According to r2SCAN+rVV10, the (100) facet of Sc2Au2Zn3 (No. 12) (slab thickness = 13.2 Å) has a density of electronic states g(E) within roughly 0.2 eV on either side of the Fermi level of 0.571 states/eV per atom. According to TASK, the (010) facet of Zr2CoNi (No. 11) (slab thickness = 4.0 Å) has a density of electronic states g(E) within roughly 0.2 eV on either side of the Fermi level of 0.904 states/eV per atom. According to WC, Ga3Bi (No. 194) (remark: doubtful) has a density of electronic states g(E) within roughly 0.2 eV on either side of the Fermi level of 0.396 states/eV per atom. According to DFT-PBEsol, CuTe2Se2 (No. 15) has a density of electronic states g(E) within roughly 0.2 eV on either side of the Fermi level of 0.401 states/eV per atom.